Computed values

orthorhombic PtSi (platinum silicide) (space group Pnma), freestanding [010]-oriented nanowire, 1.35 nm in diameter,, 34 atoms/cell, cell formula Pt17Si17, 300 K, I ∥ wire axis by RPBE on rescaled r2SCAN geometries (remark: not checked against measurements) => ballistic conductance 9.21 G₀, specific ballistic conductance Gb/A 0.492 ×10¹⁵ S/m², ballistic conductance per unit area relative to bulk 1.16, relative conductivity σ/σ_bulk (constant-τ approximation, same τ for both) 0.772
hexagonal VSi2 (vanadium disilicide) (space group P6222), freestanding [0001]-oriented nanowire, 0.95 nm in diameter,, 36 atoms/cell, cell formula V12Si24, 300 K, I ∥ wire axis by PBEsol on rescaled r2SCAN geometries (remark: not checked against measurements) => ballistic conductance 2.29 G₀, specific ballistic conductance Gb/A 0.250 ×10¹⁵ S/m², ballistic conductance per unit area relative to bulk 0.573, relative conductivity σ/σ_bulk (constant-τ approximation, same τ for both) 0.192, majority-spin ballistic conductance fraction G_maj/(G_maj + G_min) 53 %
cubic AuAl2 (purple gold) (space group Fm-3m), freestanding [110]-oriented nanowire, 1.16 nm in diameter,, 25 atoms/cell, cell formula Al16Au9, 300 K, I ∥ wire axis by RPBE on rescaled r2SCAN geometries (remark: not checked against measurements) => ballistic electrical conductance for a chemical potential shift of -0.2 eV 10.5 G₀, ballistic electrical conductance for a chemical potential shift of -0.1 eV 8.68 G₀, ballistic electrical conductance for a chemical potential shift of +0.1 eV 8.96 G₀, ballistic electrical conductance for a chemical potential shift of +0.2 eV 8.84 G₀
orthorhombic ZrSi2 (zirconium disilicide) (space group Cmcm), freestanding [100]-oriented nanowire, 0.83 nm in diameter,, 12 atoms/cell, cell formula Zr4Si8, 300 K, I ∥ wire axis by r2SCAN (remark: not checked against measurements; partly reconstructed from the ideal cut) => ballistic electrical conductance for a chemical potential shift of -0.2 eV 1.84 G₀, ballistic electrical conductance for a chemical potential shift of -0.1 eV 2.10 G₀, ballistic electrical conductance for a chemical potential shift of +0.1 eV 2.04 G₀, ballistic electrical conductance for a chemical potential shift of +0.2 eV 2.76 G₀